DFT results

We ran MPB, on r2SCAN with the gap of HSE06 on ZnAl2Te4 (I-4, #82) and found that its minimum waveguide pitch (two guides, λ = 633 nm) is 578 nm.